Computed values

| Formula | Space group | Functional | ΔE_f [eV per atom] | measured |
|---|---|---|---|---|
| Sc2Al2C3 | R-3m | r²SCANh | -0.62 | - |
| Ba3Ta5ReO9(PO4)6 | P1 | r2SCAN | -2.84 | - |
| Rb3GdSc2O6 | C2/m | r2SCAN | -2.89 | - |
| Li7Hf14N18 | C2/m | r2SCAN | -1.68 | - |
| wollastonite-1A (CaSiO3) | - | HSE06 | -3.14 | formation enthalpy = -378.6 kcal/mol (β (wollastonite), 298 K) |
| NdCuO3 | R-3c | r²SCAN+U | -2.22 | - |
| Ni4AlCrTi9O25 | P2_1 | r²SCAN+U | -2.80 | - |
| Gd2Si2O7 | P21/c | r2SCAN | -3.43 | - |
| K3Mg3H2F7 | P4/mmm | HSE06 | -2.71 | - |
| Ca5Pt3 | I4/mcm | r2SCAN | -0.87 | - |
| Hf6Ga3Ge5Si2Te2 | I-4m2 | r²SCAN+rVV10 | -0.61 | - |
| PdAlF6 | P-1 | r2SCAN | -2.60 | - |
| CuRh2Te4 | C2/m | r²SCAN+rVV10 | -0.36 | - |
| Tl2Ca11Ge17O48 | P1 | HSE06 | -2.09 | - |
| Tl4ScIn3S8 | Cc | r²SCAN+rVV10 | -0.86 | - |
| Cs2Ba | P6_3/mmc | r²SCAN+rVV10 | 0.08 | - |
| La2Pd2Pb | P4/mbm | r2SCAN | -0.91 | - |
| Cu14MgO16 | P-1 | r²SCAN+U+rVV10 | -0.88 | - |
| NbPt | Pmmn | r2SCAN | -0.66 | - |
| Ni2AlP | P2_1/c | r2SCAN | -0.56 | - |
| Mg4HfO6 | C2 | r2SCAN | -3.12 | - |
| (NH4)3NaSn4F12 | P1 | r2SCAN | -1.62 | - |
| Zr3Ge2C2 | P-3m1 | r2SCAN | -0.75 | - |
| La8Ga15SbO36 | Cm | HSE06 | -2.39 | - |